First-principles data

With r2SCAN+rVV10, we obtain for Rb2Ge2SiO7 [#4] a V/N of 15.7 A^3/atom.
Calculations on the thallium protactinium oxide TlPa3O8 [#194] with r2SCAN+rVV10 yield a V/N of 14.9 A^3/atom.
Calculations on the lithium lanthanum bismuth telluride Li2LaBiTe [#166] with r2SCAN+D4 yield a V/N of 30.0 A^3/atom.
Calculations on intermetallic NiPb [#129] with r2SCAN yield a V/N of 20.8 A^3/atom.
With HSE06+D3, we obtain for intermetallic Ru5Os3PdPt [#166] a V/N of 13.3 A^3/atom.
Calculations on Co47BeSi23B [#6] with r2SCAN yield a V/N of 10.3 A^3/atom.
Calculations on Ga2Al2GeSb2Te [#16] with r2SCAN yield a V/N of 27.9 A^3/atom.
With r2SCAN, we obtain for Sm2Ge2O7 [#62] a V/N of 14.3 A^3/atom.
With r2SCAN, we obtain for AuCO3 [Cmcm] a V/N of 13.4 A^3/atom.
With r2SCAN, we obtain for the mercury beryllium telluride HgBe4Te5 [#119] a V/N of 24.9 A^3/atom.
Calculations on CrVO2F6 [Cm] with r2SCAN+rVV10 yield a V/N of 13.4 A^3/atom.
With r2SCAN+rVV10, we obtain for Sn(BF4)F [#4] a V/N of 13.0 A^3/atom.